| Compound | Symmetry | Case | Functional | Result | measured |
|---|---|---|---|---|---|
| Cu5Cr2O10 | No. 2 | - | r2SCAN+U | density 4.80 g/cm³; energy above competing phases 71 meV/atom | - |
| 1T-Nb2CS2 | P-3m1 | - | vdW-DF3-opt2 | density 5.49 g/cm³; energy above competing phases 11 meV/atom; states at Fermi level 0.27 per eV per atom | - |
| hexagonal molybdenum ditelluride | - | - | optB86b-vdW | density 7.67 g/cm³; energy above competing phases -78 meV/atom | density = 7.7 g/cm³ (hexagonal, 298 K) |
| CaGa2Te4 | No. 97 | - | r2SCAN+rVV10 | density 5.30 g/cm³; energy above competing phases 40 meV/atom; cohesive energy 3.40 eV/atom | - |
| L12 CrNi3 | - | - | DFT-r2SCAN | density 8.62 g/cm³; energy above competing phases 22 meV/atom; cohesive energy 4.34 eV/atom; states at Fermi level 1.03 per eV per atom | - |
| K3AsSe4 | No. 62 | - | DFT-r2SCAN | density 3.27 g/cm³; energy above competing phases -18 meV/atom; cohesive energy 2.92 eV/atom | - |
| Ho4Ni10Al21 | No. 12 | - | DFT-r2SCAN | density 5.71 g/cm³; energy above competing phases 7 meV/atom; states at Fermi level 0.29 per eV per atom | - |
| YPt4In4 | P42/nmc | - | DFT-r2SCAN | density 11.15 g/cm³; energy above competing phases 239 meV/atom; cohesive energy 4.62 eV/atom; states at Fermi level 0.39 per eV per atom | - |
| NiRhAl2 | No. 123 | - | DFT-r2SCAN | density 7.15 g/cm³; energy above competing phases 24 meV/atom; cohesive energy 5.22 eV/atom; states at Fermi level 0.39 per eV per atom | - |
| cubic perovskite KPaO3 | - | - | DFT-r2SCAN | density 6.39 g/cm³; energy above competing phases -63 meV/atom; cohesive energy 6.52 eV/atom | - |
| Pr4EuN5 | R-3m | - | r2SCAN+rVV10 | density 7.56 g/cm³; energy above competing phases 12 meV/atom; states at Fermi level 0.34 per eV per atom | - |
| Ac4Ir2NCl | No. 166 | NSP calculation | r2SCAN+D4 | density 10.16 g/cm³; states at Fermi level 0.696 per eV per atom | - |
| Ta2CrB2 | No. 127 | - | r2SCAN+rVV10 | density 12.89 g/cm³; energy above competing phases -25 meV/atom; cohesive energy 7.35 eV/atom; states at Fermi level 0.27 per eV per atom | - |
| NbZn15Sn16As24N8 | No. 1 | - | DFT-r2SCAN | density 5.80 g/cm³; energy above competing phases 149 meV/atom; cohesive energy 3.05 eV/atom; states at Fermi level 0.07 per eV per atom | - |
| LuNiP | No. 194 | - | DFT-r2SCAN | density 9.19 g/cm³; energy above competing phases -70 meV/atom; cohesive energy 5.40 eV/atom; states at Fermi level 0.39 per eV per atom | - |
| HgGa4Sb4Te | No. 82 | - | r2SCAN+rVV10 | density 6.11 g/cm³; cohesive energy 2.80 eV/atom | - |